DFT results

Ge1 Nb2 in I4/mcm | BEEF-vdW | electronic DOS in a window of about ±0.2 eV centered on the Fermi energy 0.704 states/eV per atom